Calculations on the reaction O-Ta(NMe2)4* + OH → O-Ta(NMe2)3(NMeCH2)* + H2O (hydrogen abstraction by a radical; following O-H* + Ta(NMe2)5 → O-Ta(NMe2)4* + HNMe2; the grafted Ta is bonded to one O of the surface) on hydroxylated α-cristobalite SiO2(101) (single silanols, 4.9 OH/nm²) (1.63 nm² cell) with HSE06-D3(BJ)//r2SCAN+rVV10 yield a theoretical gap of the thin slab with its surface states (before the step) of 4.71 eV, a highest occupied level of the slab (before the step, relative to vacuum) of -5.67 eV, a lowest unoccupied level of the slab (before the step, relative to vacuum) of -0.96 eV, a theoretical gap of the thin slab with its surface states (after the step, with any gaseous product gone) of 2.07 eV, a highest occupied level of the slab (after the step, with any gaseous product gone, relative to vacuum) of -3.67 eV and a lowest unoccupied level of the slab (after the step, with any gaseous product gone, relative to vacuum) of -1.59 eV.